DFT results

Q: What does r2SCAN + spin-orbit coupling give for n-type carriers in IrS₂ in Pnma (remark: The undoped crystal's own electrons and holes change the coefficient by 10 μV/K or more up to 10¹⁹ per cm³ at 600 K and up to 10²⁰ at 900 K, and the second set's often at heavier doping and lower temperature too. Those values, of which some even have their sign reversed, hang on the gap, and on giving electrons and holes the same relaxation time. r2SCAN usually makes a gap too narrow. HSE06 gives these bands a gap of 1.11 eV)?
A: The Seebeck coefficient at 900 K and a carrier concentration of 1e+18 cm⁻³ is 86 μV/K, the Seebeck coefficient at 900 K and a carrier concentration of 1e+19 cm⁻³ is -54 μV/K, the Seebeck coefficient at 900 K and a carrier concentration of 1e+20 cm⁻³ is -342 μV/K and the Seebeck coefficient at 900 K and a carrier concentration of 1e+21 cm⁻³ is -186 μV/K.

Q: What does DFT-r2SCAN give for CaLaGa₃S₇ in P2₁ (remark: signs depend on the cell's orientation)?
A: The SHG tensor component d22 is -3.01 pm/V, the SHG tensor component d23 is 2.31 pm/V, the SHG tensor component d14 is -1.77 pm/V and the SHG tensor component d16 is -0.39 pm/V.

Q: What does DFT-r2SCAN give for BaAl₄As₂O₁₂ in I4/m (T = 300 K)?
A: The a-axis phonon thermal conductivity κ_ph is 11 W/mK, the phonon thermal conductivity along b is 11 W/mK and the phonon thermal conductivity parallel to c is 15 W/mK.

Q: What does HSE06 + spin-orbit coupling give for hole-type charge carriers in portlandite (Ca(OH)₂)?
A: The maximum power factor per unit relaxation time (PF/τ) at room temperature is 19 ×10¹⁰ W/(m K² s), the maximum power factor per unit relaxation time (PF/τ) at 600 K is 49 ×10¹⁰ W/(m K² s) and the maximum power factor per unit relaxation time (PF/τ) at 900 K is 69 ×10¹⁰ W/(m K² s).